Simulation summary

At the DFT (r2SCAN) level, a triclinic Ti4Ir3(1-11) slab (space group P-1, no. 2) shows an E_vac − E_F of 3.73 eV.
At the hybrid DFT (HSE06) level, rhombohedral Sc2CI2 (space group R-3m, no. 166) shows an electron mobility along the channel of 99.2 cm²/Vs and a channel electron scattering rate Γ_POP due to polar optical phonons of 44.5 per ps.